[r2SCAN+rVV10] AlSbO3 in P4/nmm: ρ = 5.44 g/cm3, cohesive energy = 5.29 eV atom⁻¹
[DFT-HSE06] ordered Ba0.5Sr1.5Fe3O6Te in C2/m: calculated direct gap Eg^dir = 2.55 eV, calculated energy gap including spin-orbit interaction = 2.18 eV